1. PbTiO3/Ba0.5Sr0.5Sn0.25Ti0.75O3 heterojunction on Ba0.5Sr0.5Sn0.25Ti0.75O3(001): a dielectric-dependent hybrid + spin-orbit coupling band offset VBM(PbTiO3) − VBM(Ba0.5Sr0.5Sn0.25Ti0.75O3) 1.085 eV, computed Eg(PbTiO3) 2.377 eV, computed Eg(Ba0.5Sr0.5Sn0.25Ti0.75O3) 3.589 eV
2. SrSnO3/YScO3 heterojunction on YScO3(001): a dielectric-dependent hybrid + spin-orbit coupling band offset VBM(SrSnO3) − VBM(YScO3) -0.912 eV, computed Eg(SrSnO3) 4.598 eV, computed Eg(YScO3) 6.718 eV
3. β-AlGa0.5In0.5O3/β-Ga1.75Al0.25O3 heterojunction on β-Ga2O3(−201): a dielectric-dependent hybrid + spin-orbit coupling (remark: this method failed a lab check: barrier for holes) band offset VBM(β-AlGa0.5In0.5O3) − VBM(β-Ga1.75Al0.25O3) 0.251 eV
4. PbZrO3/PbSnO3 on PbSnO3(001): a dielectric-dependent hybrid + spin-orbit coupling band offset VBM(PbZrO3) − VBM(PbSnO3) 0.291 eV, computed Eg(PbZrO3) 3.475 eV, computed Eg(PbSnO3) 3.003 eV
5. AlSb/Zn0.9375Cd0.0625Te on AlSb(110): HSE06 + spin-orbit coupling band offset VBM(AlSb) − VBM(Zn0.9375Cd0.0625Te) 0.384 eV, computed Eg(AlSb) 1.543 eV, computed Eg(Zn0.9375Cd0.0625Te) 1.820 eV
6. Pb0.5Sr0.5TiO3/YLuO3 heterojunction on KTaO3(001): a dielectric-dependent hybrid + spin-orbit coupling band offset VBM(Sr0.5Pb0.5TiO3) − VBM(YLuO3) 0.674 eV, computed Eg(Sr0.5Pb0.5TiO3) 2.618 eV, computed Eg(YLuO3) 6.344 eV
7. K0.5Ag0.5TaO3/KTaO3 on K0.5Ag0.5TaO3(001): a dielectric-dependent hybrid + spin-orbit coupling band offset VBM(K0.5Ag0.5TaO3) − VBM(KTaO3) 0.307 eV, computed Eg(K0.5Ag0.5TaO3) 3.584 eV, computed Eg(KTaO3) 3.808 eV
8. ZnTe/In0.375Al0.625P0.25Sb0.75 heterojunction on GaSb(110): HSE06 + spin-orbit coupling band offset VBM(ZnTe) − VBM(In0.375Al0.625P0.25Sb0.75) -0.414 eV, computed Eg(ZnTe) 1.953 eV, computed Eg(In0.375Al0.625P0.25Sb0.75) 1.328 eV
9. PbTiO3/K0.5Ag0.5NbO3 on K0.5Ag0.5NbO3(001): a dielectric-dependent hybrid + spin-orbit coupling band offset VBM(PbTiO3) − VBM(K0.5Ag0.5NbO3) 0.759 eV, computed Eg(PbTiO3) 2.422 eV, computed Eg(K0.5Ag0.5NbO3) 2.731 eV
10. Ga0.4375Al0.5625N/Ga0.5625Al0.4375N heterojunction on Ga0.5625Al0.4375N(0001): HSE06 + spin-orbit coupling (remark: this method failed a lab check: barrier for holes) band offset VBM(Al0.5625Ga0.4375N) − VBM(Al0.4375Ga0.5625N) -0.068 eV
11. Ba0.5Pb0.5HfO3/Ba0.5Pb0.5SnO3 on Ba0.5Pb0.5HfO3(001): a dielectric-dependent hybrid + spin-orbit coupling band offset VBM(Ba0.5Pb0.5HfO3) − VBM(Ba0.5Pb0.5SnO3) 0.573 eV, computed Eg(Ba0.5Pb0.5HfO3) 4.485 eV, computed Eg(Ba0.5Pb0.5SnO3) 2.922 eV
12. Ge/AlSb0.25P0.75 heterojunction on GaAs(110): HSE06 + spin-orbit coupling band offset VBM(Ge) − VBM(AlP0.75Sb0.25) 1.045 eV, computed Eg(Ge) 0.711 eV, computed Eg(AlP0.75Sb0.25) 1.540 eV
13. Ba0.5Sr0.5Hf0.5Ti0.5O3/Y0.5La0.5ScO3 heterojunction on GdScO3(001): a dielectric-dependent hybrid + spin-orbit coupling band offset VBM(Ba0.5Sr0.5Hf0.5Ti0.5O3) − VBM(La0.5Y0.5ScO3) -0.199 eV, computed Eg(Ba0.5Sr0.5Hf0.5Ti0.5O3) 4.477 eV, computed Eg(La0.5Y0.5ScO3) 6.345 eV
14. Si0.125Ge0.875/Al0.4375Ga0.5625As on GaAs(110): HSE06 + spin-orbit coupling band offset VBM(Si0.125Ge0.875) − VBM(Al0.4375Ga0.5625As) 0.798 eV, computed Eg(Si0.125Ge0.875) 0.764 eV, computed Eg(Al0.4375Ga0.5625As) 1.921 eV
15. Zn0.625Hg0.375S/Ga0.75In0.25As heterojunction on Ge(110): HSE06 + spin-orbit coupling band offset VBM(Hg0.375Zn0.625S) − VBM(In0.25Ga0.75As) -1.180 eV, computed Eg(Hg0.375Zn0.625S) 1.799 eV, computed Eg(In0.25Ga0.75As) 0.977 eV
16. β-AlGaO3/β-Ga1.5Al0.5O3 heterojunction on β-Ga2O3(001): a dielectric-dependent hybrid + spin-orbit coupling (remark: this method failed a lab check: barrier for holes) band offset VBM(β-AlGaO3) − VBM(β-Ga1.5Al0.5O3) -0.159 eV
17. β-Ga1.25Al0.75O3/β-Ga1.75Al0.25O3 heterojunction on β-AlGaO3(010): a dielectric-dependent hybrid + spin-orbit coupling (remark: this method failed a lab check: barrier for holes) band offset VBM(β-Ga1.25Al0.75O3) − VBM(β-Ga1.75Al0.25O3) -0.012 eV
18. Ga0.25Al0.75N/GaN heterojunction on GaN(0001): HSE06 + spin-orbit coupling (remark: this method failed a lab check: barrier for holes) band offset VBM(Al0.75Ga0.25N) − VBM(GaN) -0.415 eV
19. PbHfO3/BaSnO3 heterojunction on SrHfO3(001): a dielectric-dependent hybrid + spin-orbit coupling band offset VBM(PbHfO3) − VBM(BaSnO3) 1.243 eV, computed Eg(PbHfO3) 3.588 eV, computed Eg(BaSnO3) 3.259 eV
20. β-Al0.5In0.25Ga1.25O3/β-Ga1.5Al0.5O3 heterojunction on β-Ga2O3(−201): a dielectric-dependent hybrid + spin-orbit coupling (remark: this method failed a lab check: barrier for holes) band offset VBM(β-Al0.5In0.25Ga1.25O3) − VBM(β-Ga1.5Al0.5O3) 0.164 eV
21. Al0.0625Ga0.9375N/Al0.875Ga0.125N on GaN(0001): HSE06 + spin-orbit coupling (remark: this method failed a lab check: barrier for holes) band offset VBM(Al0.0625Ga0.9375N) − VBM(Al0.875Ga0.125N) 0.410 eV
22. BiSc0.5Ga0.5O3/BaSnO3 heterojunction on Sr0.5Pb0.5SnO3(001): a dielectric-dependent hybrid + spin-orbit coupling band offset VBM(BiGa0.5Sc0.5O3) − VBM(BaSnO3) 0.813 eV, computed Eg(BiGa0.5Sc0.5O3) 3.660 eV, computed Eg(BaSnO3) 3.394 eV
23. In0.3125Al0.375Ga0.3125As0.25Sb0.75/InAs heterojunction on InAs(001): HSE06 + spin-orbit coupling band offset VBM(In0.3125Al0.375Ga0.3125As0.25Sb0.75) − VBM(InAs) 0.409 eV, computed Eg(InAs) 0.300 eV
24. AlP0.4375As0.5625/Ge heterojunction on Ge(110): HSE06 + spin-orbit coupling band offset VBM(AlAs0.5625P0.4375) − VBM(Ge) -1.398 eV, computed Eg(AlAs0.5625P0.4375) 1.990 eV, computed Eg(Ge) 0.716 eV